Simulation summary

Q: What does r²SCAN+rVV10 give for Cd3GeSe5 (C2221) (anion: Se)?
A: The ΔE_hydrolysis (to H2Se) is 0.41 eV per H₂O.

Q: What does optB86b-vdW give for TiTeSe (P3m1) (anion: Se)?
A: The ΔE_hydrolysis (to H2Se) is -0.14 eV per H₂O.